Simulation summary

1. aqueous cleavage of the Si-O bond of Si(CH₂SiH₃)(OH)₂-OSiH₃ (a cluster model of a low-k film or a silane's monolayer) by HF₂⁻, explicit solvation by 3 further H2O, 1 mol dm⁻³ etchant, by an associative mechanism: r²SCAN-D4/SMD//B3LYP-D4 (remark: this method missed its lab check) free energy of the Si–F bond-forming transition state TS1 relative to the isolated reactants at 25 °C 46.4 kJ mol⁻¹, free energy ΔG of the reaction intermediate referenced to infinitely separated reactants (adduct, 25 °C) 35.0 kJ mol⁻¹, Gibbs free energy ΔG at 25 °C of the second transition state, in which the Si–O bond breaks and H is transferred, referenced to infinitely separated reactants 51.8 kJ mol⁻¹
2. the aqueous cleavage of the Si-Si bond of Si(SiH3)F2-SiH3 (a cluster model of silicon) by OH⁻, 1 further explicit water, etchant at 1 mol/L, associative path: LC-ωPBE-D3(BJ)/SMD//B3LYP-D4 (remark: this method missed its lab check; no saddle was found, so a constrained structure stands in for it; in ωB97M-V/SMD it lies below a neighboring minimum, so is no barrier from that side; with so few waters the separated reactants lie too high, so the etchant seems too reactive) G(TS1) − G(separated reactants) for Si–O bond formation with H transfer at 25 °C 29.4 kJ mol⁻¹
3. aqueous cleavage of the Sn-O bond of Sn(CH3)(OH)2-OSn(OH)2CH3 (a cluster model of a tin-oxo resist) by HF with H3O⁺, 3 additional explicit water molecules, 1 M preassociated etchant, incoming ligand binds to the metal first: LC-ωPBE-D3(BJ)/SMD//B3LYP-D4 (remark: this method missed its lab check; the vibrations don't confirm a saddle; includes the metal's uptake of water; the metal may hold too few waters; forms with a further bridge, which can be much lower, were left out) G(TS1) − G(separated reactants) for Sn–F bond formation with H transfer at 25 °C -43.1 kJ mol⁻¹
4. acid hydrolysis of the Si-O bond in Si(OH)₃-OH by aqueous H₃O⁺, explicit solvation by 6 further H2O, 1 mol dm⁻³ etchant, by an associative mechanism: ωB97M-V/SMD//B3LYP-D4 (remark: this method missed its lab check; in ωB97M-V/SMD it lies below a neighboring minimum, so is no barrier from that side; probably too high, as the hydronium must stay beside the bond) G(TS1) − G(separated reactants) for Si–O bond formation with H transfer at 25 °C 58.5 kJ mol⁻¹, G_rel of the 2nd TS (H transfer, 25 °C, reference: reactants at infinite separation) 57.7 kJ mol⁻¹
5. the aqueous cleavage of the Si-Si bond of SiH3-SiH3 (a cluster model of silicon) by HF2⁻, 1 further explicit water, etchant at 1 mol/L, associative path: DLPNO-CCSD(T)/CBS//B3LYP-D4 plus ωB97M-V/SMD solvation (remark: this method missed its lab check; in ωB97M-V/SMD it lies below a neighboring minimum, so is no barrier from that side; the vibrations don't confirm a saddle; with so few waters the separated reactants lie too high, so the etchant seems too reactive) free energy of the Si–F bond-forming transition state TS1 relative to the isolated reactants at 25 °C 68.0 kJ mol⁻¹
6. F⁻ attack on a Ge(OH)F₂-SiH₃ cluster representing SiGe with Ge–Si bond rupture in aqueous medium, explicit solvation by 3 further H2O, 1 mol dm⁻³ etchant, by an associative mechanism: ωB97M-V/C-PCM//B3LYP-D4 (remark: this method missed its lab check; no saddle was found, so a constrained structure stands in for it) free energy of the Ge–F bond-forming transition state TS1 relative to the isolated reactants at 25 °C 20.0 kJ mol⁻¹
7. neutral aqueous hydrolysis of Si(OH)₃–OSi(OSiH₃)₃ (a cluster mimicking SiO₂) at the Si–O bond, associative mechanism, in pure water, 3 extra water molecules treated explicitly: ωB97M-V/SMD//B3LYP-D4 (remark: this method missed its lab check; in ωB97M-V/SMD it lies below a neighboring minimum, so is no barrier from that side) free energy of the Si–O bond-forming transition state TS1 relative to the isolated reactants at 25 °C 46.9 kJ mol⁻¹, G_rel of the 2nd TS (H transfer, 25 °C, reference: reactants at infinite separation) 75.0 kJ mol⁻¹, free energy of the Si–O bond-breaking transition state TS4 relative to the isolated reactants at 25 °C 71.8 kJ mol⁻¹
8. aqueous-phase oxidation of SiF-Si at its Si-Si bond (corner site, H-passivated Si10 cluster, (111) model) by HO₂⁻, explicit solvation by 3 extra waters, 1 molar etchant, oxidation in more than one elementary step: ωB97M-V/C-PCM//B3LYP-D4 (remark: this method missed its lab check; no saddle was found, so a constrained structure stands in for it) free energy of the Si–O bond-forming transition state TS1 relative to the isolated reactants at 25 °C 34.4 kJ mol⁻¹
9. the aqueous cleavage of the Si-N bond of Si(NHSiH3)(NH2)2-NHSiH3 (a cluster model of silicon nitride) by HO2⁻ (keeping its O-O bond), 3 further explicit waters, etchant at 1 mol/L, associative path: LC-ωPBE-D3(BJ)/SMD//B3LYP-D4 (remark: this method missed its lab check; in ωB97M-V/SMD it lies below a neighboring minimum, so is no barrier from that side) free energy of the Si–O bond-forming transition state TS1 relative to the isolated reactants at 25 °C 39.7 kJ mol⁻¹
10. the aqueous cleavage of the Si-O bond of Si(CH2OH)(OH)2-OSiH3 (a cluster model of a low-k film or a silane's monolayer) by water, 3 further explicit waters, in pure water, associative path: ωB97M-V/C-PCM//B3LYP-D4 (remark: this method missed its lab check; in ωB97M-V/SMD it lies below a neighboring minimum, so is no barrier from that side) free energy of TS1 with respect to the isolated reactants at 25 °C (Si–O formation with 2 H transfers) 83.4 kJ mol⁻¹, Gibbs free energy ΔG at 25 °C of the second transition state, in which the Si–O bond breaks and H is transferred, referenced to infinitely separated reactants 82.7 kJ mol⁻¹
11. the aqueous cleavage of the Si-O bond of SiF2-O in the ring SiF2O(SiH2O) (a cluster model of strained SiO2) by HF with H3O⁺, 3 further explicit waters, etchant at 1 mol/L, its parts already together, associative path: r²SCAN-D4/SMD//B3LYP-D4 (remark: this method missed its lab check; in ωB97M-V/SMD it lies below a neighboring minimum, so is no barrier from that side) G(TS1) − G(separated reactants) for Si–F bond formation with H transfer at 25 °C 31.7 kJ mol⁻¹, Gibbs free energy ΔG at 25 °C of the second transition state, in which the Si–O bond breaks and H is transferred, referenced to infinitely separated reactants -48.1 kJ mol⁻¹
12. oxidation of the Si–Ge bond in the SiGe cluster model SiH₂(GeH₃)-GeH₃ by HO₂⁻ in water, stepwise oxidation, etchant concentration 1 mol/L, no extra explicit H2O: ωB97M-V/C-PCM//B3LYP-D4 (remark: this method missed its lab check; no saddle was found, so a constrained structure stands in for it; with so few waters the separated reactants lie too high, so the etchant seems too reactive) free energy of the Si–O bond-forming transition state TS1 relative to the isolated reactants at 25 °C 28.3 kJ mol⁻¹
13. aqueous hydrolysis of the Si-O bond of the silicon cluster model SiH₂(SiH₃)-OH, associative mechanism, in pure water, 3 extra water molecules treated explicitly: ωB97M-V/SMD//B3LYP-D4 (remark: this method missed its lab check; in ωB97M-V/SMD it lies below a neighboring minimum, so is no barrier from that side) free energy of TS1 with respect to the isolated reactants at 25 °C (Si–O formation with 2 H transfers) 92.5 kJ mol⁻¹, Gibbs free energy of TS2 (Si–O bond cleavage with 2 H transfers) relative to the separated reactants at 25 °C 91.9 kJ mol⁻¹
14. acid hydrolysis of the P-O bond in PH(O)(OCH₂CH₃)-OCH₂CH₃ by aqueous H₃O⁺, explicit solvation by 3 further H2O, 1 mol dm⁻³ etchant, by an associative mechanism: DLPNO-CCSD(T)/CBS//B3LYP-D4 plus ωB97M-V/SMD solvation (remark: this method missed its lab check; probably too high, as the hydronium must stay beside the bond) free energy of TS1 with respect to the isolated reactants at 25 °C (P–O formation with 2 H transfers) 121.2 kJ mol⁻¹, Gibbs free energy of the product complex relative to the separated reactants at 25 °C 26.5 kJ mol⁻¹
15. OH⁻/N(CH₃)₄⁺ etching of the Si-H bond of SiF₃-H in water, microsolvated by 3 additional H2O, c(preassociated etchant) = 1 mol/L, associative path: ωB97M-V/SMD//B3LYP-D4 (remark: this method missed its lab check; no saddle was found, so a constrained structure stands in for it) free energy of the Si–O bond-forming transition state TS1 relative to the isolated reactants at 25 °C 25.3 kJ mol⁻¹
16. aqueous-phase Zn–O bond scission by H₃PO₄ in the Zn(OH)(H₂O)₂–OSn(OH)₃ cluster model of In-, Ga-, Zn- or Sn-based oxides (IGZO, ITO, etc.), 3 added explicit waters, c(etchant) = 1 mol/L, via initial addition of the new group to the metal: r²SCAN-D4/SMD//B3LYP-D4 (remark: this method missed its lab check; a structure keeps a stray imaginary mode; includes the metal's uptake of water; the metal may hold too few waters; forms with a further bridge, which can be much lower, were left out) free energy of the Zn–O bond-forming transition state TS1 relative to the isolated reactants at 25 °C -136.0 kJ mol⁻¹
17. aqueous cleavage of the Si-O bond of Si(OSiH3)2(CH3)-OSiH3 (a cluster model of a low-k organosilicate) by water (helped by acetic acid), explicit solvation by 3 further H2O, 1 mol dm⁻³ etchant, by an associative mechanism: r²SCAN-D4/SMD//B3LYP-D4 (remark: this method missed its lab check; in ωB97M-V/SMD it lies below a neighboring minimum, so is no barrier from that side) free energy of the Si–O bond-forming transition state TS1 relative to the isolated reactants at 25 °C 77.2 kJ mol⁻¹
18. cleavage of the Si–H bond in the silicon cluster model Si(SiH₃)₃–H by HF in aqueous solution, explicit solvation by 2 further H2O, 1 mol dm⁻³ etchant, by an associative mechanism: DLPNO-CCSD(T)/CBS//B3LYP-D4 plus ωB97M-V/SMD solvation (remark: this method missed its lab check; in ωB97M-V/SMD it lies below a neighboring minimum, so is no barrier from that side) free energy of TS1 with respect to the isolated reactants at 25 °C (Si–F formation with 2 H transfers) 134.1 kJ mol⁻¹
19. NH₃-facilitated reaction of water with SiH(OH)₂-SiH₃ (a silicon cluster model) that breaks the Si–Si bond in aqueous solution, explicit solvation by 3 further H2O, 1 mol dm⁻³ etchant, by an associative mechanism: LC-ωPBE-D3(BJ)/SMD//B3LYP-D4 (remark: this method missed its lab check; in ωB97M-V/SMD it lies below a neighboring minimum, so is no barrier from that side) free energy of the Si–O bond-forming transition state TS1 relative to the isolated reactants at 25 °C 47.7 kJ mol⁻¹, G_rel of the 2nd TS (H transfer, 25 °C, reference: reactants at infinite separation) 46.0 kJ mol⁻¹
20. HCl-induced splitting of AlCl₂(H₂O)-NHAl(OH)₂(H₂O) (AlN model cluster) at its Al–N bond under aqueous conditions, 3 additional explicit water molecules, 1 M preassociated etchant, incoming ligand binds to the metal first: ωB97M-V/C-PCM//B3LYP-D4 (remark: this method missed its lab check; includes the metal's uptake of water; the metal may hold too few waters; forms with a further bridge, which can be much lower, were left out) free energy of the Al–Cl bond-forming transition state TS1 relative to the isolated reactants at 25 °C -15.4 kJ mol⁻¹, relative Gibbs energy ΔG of the intermediate (bond uncleaved, incoming non-water group bound to the metal, 25 °C, separated reactants as zero) -32.2 kJ mol⁻¹, ΔG(isolated reactants → transition state 2) for cleavage of the Al–N bond at 25 °C 24.1 kJ mol⁻¹, Gibbs free energy of the product complex relative to the separated reactants at 25 °C -96.0 kJ mol⁻¹